Computed values

compound  symmetry  method  remark  mixing energy relative to Ta₅Pt and Ta₅Ni in the Cmmm structure [meV atom⁻¹]
Ta₁₀NiPt  C2/m  HSE06  doubtful: the cell and its end members may not have kept one structure  -5.431